First-principles data

Crystal, Case, Theory, Remark, Segregation energy from substitutional solution in bulk molybdenum (negative when the solute is bound) [eV]
zinc at the Σ5 (210)[001] symmetric tilt grain boundary in bcc molybdenum, "substitutional at the most open Mo site, one solute per 0.89 nm²", DFT-r2SCAN, this method missed its lab check, -0.27